Calculated properties

gaseous Co(NH2)⁺, quartet, cation of: amidocobalt
functional: ωB97X-D3(BJ)
vibrational wavenumber in the harmonic approximation (mode 1 out of 6, lowest first): 600 cm^-1
vibrational wavenumber in the harmonic approximation (mode 2 out of 6, lowest first): 666 cm^-1
vibrational wavenumber in the harmonic approximation (mode 3 out of 6, lowest first): 669 cm^-1
vibrational wavenumber in the harmonic approximation (mode 4 out of 6, lowest first): 1582 cm^-1
vibrational wavenumber in the harmonic approximation (mode 5 out of 6, lowest first): 3521 cm^-1
vibrational wavenumber in the harmonic approximation (mode 6 out of 6, lowest first): 3611 cm^-1

Si0.25Ge0.75(001)(2×1) with chemisorbed H on all spectator sites, band of the Si-Ge stretch of GeH3 bonded to Si (mixed with the motion of the slab's own bonds; 2 modes per cell) at the reacting site after the step Ge2H6(g) → GeH3* + GeH3* (at the two atoms of one dimer (bare Si and bare Si)), lateral cell size 2.5 nm²
functional: rev-vdW-DF2
remark: the product may have lower forms
intensity-weighted mean harmonic frequency: 398 cm^-1

β-silicon nitride, Si_N-Hf_Si associate, charge +3, Cs symmetry, local vibrational mode: the 3rd highest of 3 found about its light atoms, mostly of atoms other than the defect's Si, in a phonon gap
functional: PBEsol at r²SCAN's lattice
remark: its lab check passed, but had no case like this; further local modes may be missing; may lie within the host's longitudinal optical band
harmonic vibrational wavenumber: 756 cm^-1

Si(001)-2×1 with adsorbed H on all spectator sites, band of the antisymmetric Si-H stretch of SiH2 bonded to Cl and Ge (one mode per cell) at the reacting site after the step SiH2Cl2(g) → SiH2Cl* + Cl* (at the two atoms of one dimer (bare Si and bare Ge)), lateral cell size 2.4 nm²
functional: GGA-PBEsol
remark: the product may have lower forms
ω_harm: 2146 cm^-1

α-cristobalite SiO2(101) at a coverage of 4.9 NH2 nm⁻², band of the N-H stretch of NH bonded to Hf and Si (one mode per cell) at the reacting site after the step N-H* + Hf(NEtMe)4 → N-Hf(NEtMe)3* + HNEtMe, lateral cell size 1.6 nm²
functional: rev-vdW-DF2
remark: such values missed their lab check in r2SCAN+rVV10; one of several forms of this termination; the product may have lower forms
ω_harm: 3366 cm^-1

Ge(100)-(2×1), with one OH and one H on each dimer, and every OH on the same side of the row, band of the antisymmetric C-H stretch of CH3 bonded to N (the 3rd highest in wavenumber of 3 such; 4 modes per cell) at the reacting site after the step O-H* + Hf(NEtMe)4 → O-Hf(NEtMe)3* + HNEtMe, 1.3 nm² cell
functional: r²SCAN+rVV10
remark: the product may have lower forms
intensity-weighted mean harmonic frequency: 2989 cm^-1
0→1 transition wavenumber (Morse oscillator estimate): 2858 cm^-1
harmonic wavenumber ν̃ of the deuterated analogue (D instead of H): 2214 cm^-1

hafnon (hafnium silicate), H_i-H_i associate, charge -2, C2 symmetry, local vibrational mode: the highest of 4, shared by the defect's H and H
functional: r²SCAN
harmonic vibrational wavenumber: 2135 cm^-1
harmonic LVM frequency ω after D substitution of both H atoms in the defect: 1530 cm^-1

bixbyite In2O3 (Ia-3), P on O's site, charge +1, C1 symmetry, local vibrational mode: the only one, mainly a stretch of O-P
functional: RPBE at r²SCAN's lattice
remark: its lab check passed, but had no case like this
harmonic vibrational wavenumber: 719 cm^-1

4H-silicon carbide, P_C-Cl_C associate, 4H polytype, charge -1, C1 symmetry, local vibrational mode: the highest of 2, in a phonon gap
functional: HSE06 at r²SCAN's lattice
remark: its lab check passed, but had no case like this
harmonic vibrational wavenumber: 665 cm^-1

monoclinic hafnium oxide, B_i, charge +3, C1 symmetry, local vibrational mode: the 2nd highest of 3
functional: r²SCAN
remark: its lab check passed, but had no case like this; the structure may be metastable in r2SCAN
harmonic vibrational wavenumber: 998 cm^-1
harmonic wavenumber ν̃ after ¹¹B → ¹⁰B isotope substitution of the defect boron atom: 1037 cm^-1

β-gallium oxide, C_O-C_O associate, charge +2, at a 3-fold site of O, C1 symmetry, local vibrational mode: the only one, mainly a stretch of C-C
functional: RPBE at r²SCAN's lattice
remark: its lab check passed, but had no case like this
harmonic vibrational wavenumber: 1871 cm^-1

monoclinic ZrO2 (P21/c), vacancy of O next to interstitial H, charge +1, at a 3-fold site of O, C1 symmetry, local vibrational mode: the highest of 2
functional: PBEsol at r²SCAN's lattice
remark: the H fills the vacancy
harmonic vibrational wavenumber: 1281 cm^-1

gaseous POI2⁻, singlet, anion of: diiodooxophosphorus
functional: ωB97X-D3(BJ)
vibrational wavenumber in the harmonic approximation (mode 1 out of 6, lowest first): 66 cm^-1
vibrational wavenumber in the harmonic approximation (mode 2 out of 6, lowest first): 158 cm^-1
vibrational wavenumber in the harmonic approximation (mode 3 out of 6, lowest first): 197 cm^-1
vibrational wavenumber in the harmonic approximation (mode 4 out of 6, lowest first): 311 cm^-1
vibrational wavenumber in the harmonic approximation (mode 5 out of 6, lowest first): 342 cm^-1
vibrational wavenumber in the harmonic approximation (mode 6 out of 6, lowest first): 1245 cm^-1

gaseous SbHBr⁻, singlet, anion of: bromohydridoantimony
functional: ωB97X-D3(BJ)
vibrational wavenumber in the harmonic approximation (mode 1 out of 3, lowest first): 214 cm^-1
vibrational wavenumber in the harmonic approximation (mode 2 out of 3, lowest first): 585 cm^-1
vibrational wavenumber in the harmonic approximation (mode 3 out of 3, lowest first): 1901 cm^-1

clean AlAs(110), band of the As-H stretch of AsH bonded to Al and C (one mode per cell) at the reacting site after the step AsH2C(CH3)3(g) → AsHC(CH3)3* + H* (at two bonded surface atoms (bare Al and bare As)), lateral cell size 1.4 nm²
functional: rev-vdW-DF2
remark: the product may have lower forms
ω_harm: 2071 cm^-1

zinc-blende Si0.5Ge0.5 (F-43m), O_i-H_i associate, an ordered alloy, charge +1, C1 symmetry, local vibrational mode: the highest of 5 found about its light atoms, mainly a stretch of O-H
functional: RPBE at r²SCAN's lattice
remark: further local modes may be missing
harmonic vibrational frequency (64-site supercell, single k-point): 3285 cm^-1